Computed values

- CrMn₂Ga (space group Fm3̄m, cubic), neutral manganese-site vacancy, 32-atom host supercell: vdW-DF-cx (remark: doubtful) density of states within about 0.4 eV of the Fermi level 0.901 states/eV per atom, spin polarisation near the Fermi level -55.53 %
- CaScSb (space group P4/nmm, tetragonal), neutral antimony-site vacancy, relative to the pure elements, supercell of 24 atoms: OFR2 (remark: doubtful: it includes the strain energy of another functional's geometry) formation energy 3.8 eV